With DFT (r2SCAN), we obtain for Hf2IrAuGe2 [P21/m] a bulk modulus K of 176 GPa.
Calculations on shcherbinaite (vanadia) with r²SCAN+rVV10 yield a bulk modulus K of 79 GPa. As measured, it has a bulk modulus of 50 GPa.
Calculations on YZrNi2Si2 [P-6m2] with DFT (r2SCAN) yield a bulk modulus K of 135 GPa.
With r²SCAN+U, we obtain for TiTcO4 [I-4m2] a bulk modulus K of 183 GPa.
With r²SCAN+U+rVV10, we obtain for InVI3 [R3c] a bulk modulus K of 25 GPa.
Calculations on Hf2Co3Al [P63/mmc] with DFT (r2SCAN) yield a bulk modulus K of 158 GPa.
With r²SCAN+U+rVV10, we obtain for VI3 (vanadium triiodide) [P63/mcm] a bulk modulus K of 13 GPa.
Calculations on AlMo(BO3)2 [R-3] with r²SCAN+U yield a bulk modulus K of 210 GPa.